1. amorphous phase of In-Ga-Zn-O with 3:1:1 cation stoichiometry, O atom (bonded to 1 In, 1 Ga and 1 Zn; 3.96 Å from the defect) at an O vacancy holding one H (charge +1; as H on metal; the missing O was bonded to 3 In; nearest metals In at 2.0 Å, In at 2.1 Å, In at 2.3 Å, Zn at 2.8 Å and Ga at 3.3 Å): HSE06 on r2SCAN geometries (remark: such values missed their lab check; a learned potential made the glass; includes a lasting rearrangement of the glass) ¹⁷O quadrupole coupling C_Q (eQV_zz/h) 5.48 MHz
2. amorphous phase of In-Ga-Zn-O with 2:3:1 cation stoichiometry, O atom (bonded to 2 Ga; 1.59 Å from the defect) at interstitial H (charge +1; as a hydroxyl; nearest metals Ga at 2.5 Å, In at 2.6 Å, Zn at 2.7 Å, In at 2.8 Å and Ga at 2.8 Å): HSE06 on r2SCAN geometries (remark: such values missed their lab check; a learned potential made the glass) ¹⁷O quadrupole coupling C_Q (eQV_zz/h) 3.96 MHz
3. amorphous phase of In-Ga-Zn-O with 3:2:1 cation stoichiometry, O atom (bonded to 2 In and 1 Ga; 2.76 Å from the defect) at an O vacancy (charge +2; the missing O was bonded to 4 In; nearest metals In at 2.4 Å, In at 2.4 Å, In at 2.6 Å, In at 2.7 Å and Ga at 3.3 Å): r2SCAN (remark: such values missed their lab check; a learned potential made the glass; includes a lasting rearrangement of the glass) ¹⁷O quadrupole coupling C_Q (eQV_zz/h) 5.03 MHz, asymmetry η_Q of the quadrupole coupling tensor 0.61
4. indium gallium oxide (amorphous, 3 In per 1 Ga), O atom (bonded to 2 In and 1 Ga; 3.63 Å from the defect) at an O vacancy (charge +2; the missing O was bonded to 3 In and 1 Ga; nearest metals Ga at 2.0 Å, In at 2.3 Å, In at 2.7 Å, In at 2.8 Å and In at 3.1 Å): LAK on r2SCAN geometries (remark: such values missed their lab check; a learned potential made the glass) ¹⁷O quadrupole coupling C_Q (eQV_zz/h) 4.85 MHz
5. indium zinc oxide (amorphous, 1 In per 2 Zn), O atom (bonded to 2 In and 2 Zn at 1.93 to 2.23 Å) (the higher in coupling of 2 such), pristine, quenched model 7: r2SCAN with semicore states (remark: such values missed their lab check; a learned potential made the glass; the sign means little, as η is near 1) ¹⁷O quadrupole coupling C_Q (eQV_zz/h) 3.06 MHz
6. amorphous phase of In-Ga-Zn-O with 5:1:6 cation stoichiometry, O atom (bonded to 1 In and 3 Zn; 3.14 Å from the defect) (the lower in coupling of 2 such) at an O vacancy (charge 0; the missing O was bonded to 1 In, 1 Ga and 2 Zn; nearest metals Ga at 1.4 Å, Zn at 1.6 Å, Zn at 1.7 Å, In at 2.7 Å and Zn at 3.3 Å): r2SCAN (remark: such values missed their lab check; a learned potential made the glass) ¹⁷O quadrupole coupling C_Q (eQV_zz/h) -2.74 MHz, asymmetry η_Q of the quadrupole coupling tensor 0.40
7. amorphous Ga2O3 (a-Ga2O3), O atom (bonded to 3 Ga; 3.33 Å from the defect) at an O vacancy (charge +2; the missing O was bonded to 3 Ga; nearest metals Ga at 1.9 Å, Ga at 2.1 Å, Ga at 2.4 Å, Ga at 3.5 Å and Ga at 3.5 Å): LAK on r2SCAN geometries (remark: such values missed their lab check; a learned potential made the glass) ¹⁷O quadrupole coupling C_Q (eQV_zz/h) 5.21 MHz
8. indium gallium oxide (amorphous, 1 In per 2 Ga), O atom (bonded to 2 In and 2 Ga; 3.04 Å from the defect) at an O vacancy (charge 0; the missing O was bonded to 1 In and 2 Ga; nearest metals Ga at 1.5 Å, In at 1.5 Å, Ga at 2.5 Å, Ga at 3.3 Å and In at 3.4 Å): r2SCAN (remark: such values missed their lab check; a learned potential made the glass) ¹⁷O quadrupole coupling C_Q (eQV_zz/h) -1.43 MHz, asymmetry η_Q of the quadrupole coupling tensor 0.25